DFT results

With DFT-PBEsol, we obtain for Sr2NiAuAl4 (Amm2) (-1% biaxial strain in the (001) plane) a density of states within about 0.2 eV of the Fermi level of 0.475 states/eV per atom and a mean in-plane stress, positive in tension of -1.523 GPa. Calculations on BaPtAs2 (Cmcm, No. 63) with PET-OMat-S (machine-learned potential) yield a volume of 24.1 Å³ per atom. Calculations on B19 NbPt with DFT-HSE06 yield a calculated band gap of 0.00 eV. Experimentally, NbPt (phase not stated) has a band gap of 0 eV (a metal, no gap). With PET-MAD-S 1.6 (machine-learned potential), we obtain for TaPd (P4/nmm, No. 129) (+3% biaxial strain in the (001) plane, other dimensions held) an energy relative to the unstrained cell of 38.23 meV/atom and a mean in-plane stress, positive in tension of 11.57 GPa. With PET-OMat-S (machine-learned potential), we obtain for PdAg2Cu3Sn6 (P3m1, No. 156) an elastic constant C44 of 28.78 GPa, a Poisson's ratio (Hill average) of 0.384, a longitudinal speed of sound in a polycrystal of 3.332 km/s, a transverse speed of sound in a polycrystal of 1.447 km/s and an elastic Debye temperature of 175.9 K. With MS2, we obtain for MgIrAgIn (F-43m, No. 216) a density of states within about 0.4 eV of the Fermi level of 0.394 states/eV per atom. With DFT-HSE06, we obtain for AgPd2Zn (P4/mmm) (started as Cmmm) a bulk modulus of 133 GPa. Calculations on C18H10Cl2O2Se2 (P21/c) with r2SCAN+D4 yield a calculated band gap of 1.28 eV.